Calculated properties

tetragonal ordered Ba$_{0.5}$Ca$_{0.5}$TiO$_3$ in I$\bar{4}$2m; MACE-MPA-0+D3(BJ) (machine-learned potential); atomic volume: 12.1 Å^3/atom
alpha-PbO2-type tin dioxide in Pbcn, at 6 GPa; PBE; CBM effective mass: 0.18 m_e; vs experiment: SnO2 (P42/mnm) at ambient pressure: electron mass = 0.3 m_e (density-of-states)
monoclinic ordered Cs$_{0.5}$Rb$_{0.5}$GeCl$_3$ in Pm, +1.6% uniaxial strain along [100]; PBE; strain-induced change in total energy: 0.197 meV atom⁻¹; σ$_{uniaxial}$ (tensile > 0): 0.148 GPa
rhombohedral ordered AlAs$_{0.5}$Sb$_{0.5}$ in R3m, +1% uniaxial strain along [11-20]; PET-MAD-S 1.6 (machine-learned potential) (remark: without LO-TO splitting); highest phonon wavenumber at q = 0 (without LO–TO splitting): 353 cm⁻¹
trigonal NiAu$_2$InSn in P3m1; PBE; ΔE$_f$: -0.03 eV/atom
tetragonal Ba$_2$FeTaO$_6$ (barium iron tantalate) in P4/mmm, -1.5% uniaxial strain along [110]; r2SCAN (remark: not the ground state); magnetization M: 0.47 μ_B/atom
δ′-NbN in P63/mmc, +3% uniaxial strain along [0001]; rVV10; computed band-gap energy: 0.00 eV; vs experiment: unstrained NbN (δ, cubic, Fm-3m): band gap = 0 eV (a metal, no gap)
monoclinic ordered Cd$_{0.5}$Hg$_{0.25}$Zn$_{0.25}$Se in Cm, +1% biaxial strain in the (001) plane; PBE; atomic volume: 28.5 Å^3/atom
MoReTe4 in C2/m, +2.4% uniaxial strain along [010]; r²SCAN+rVV10; computed band-gap energy: 0.00 eV
tetragonal InAl$_2$ in I4/mmm, at 4 GPa; PBE; atomic volume: 18.9 Å^3/atom
tetragonal RhCuAl$_4$ in I422, +2.4% uniaxial strain along [001]; PBEsol; lattice constant a: 5.953 Å; lattice constant c: 5.124 Å; density: 5.018 g/cm^3; nearest-neighbor distance averaged over all atoms: 2.561 Å; shortest bond length from Al to its first coordination sphere: 2.561 Å; maximum first-shell Al–neighbour separation r$_{max}$: 3.242 Å
rhombohedral PbSi$_5$N$_8$ in R$\bar{3}$m; r2SCAN; static ε$_r$: 15.7